DFT results

crystal, case, functional, remark, result
N2H4 on Mo(110) with preadsorbed ethylbenzene (1.7 molecules/nm²), "1.75 nm² cell, PhEt: ethylbenzene", rev-vdW-DF2, the search may have missed a lower arrangement of the layer, Bader net charge Q_ads -0.03 e; ΔWF on adsorption -0.33 eV; largest harmonic frequency of the adsorbed species 3295 cm^-1
"SiH3(NMe2) adsorbed on Ru(0001), with a quarter layer of O in hcp hollows (2×2)", "undissociated, 0.99 molecules/nm²", r²SCAN+rVV10, "at best metastable, as a reacted form is lower in r2SCAN+rVV10", "sum of the net atomic Bader charges over the adsorbate 0.12 e; adsorbate-induced work-function shift, Δφ -0.97 eV"